First-principles data

1. amorphous As23In7S70: r2SCAN with HSE06's shift (remark: a learned potential made the glass) refractive index n at λ = 1550 nm 2.331
2. amorphous Si0.66Al0.34O1.83: r2SCAN+rVV10 (remark: a learned potential made the glass) density (d) 2.376 g cm⁻³, elastic modulus (E) 80.8 GPa, average cation coordination 4.01, average distance between bonded atoms 1.667 Å, E_form -2.99 eV per atom
3. amorphous As0.42Te0.4Ge0.18: r2SCAN+D3 (remark: a learned potential made the glass) E_form 0.0963 eV per atom
4. amorphous Sn77Zr23 oxide: r2SCAN with HSE06's shift (remark: a learned potential made the glass) refractive index n at λ = 633 nm 2.074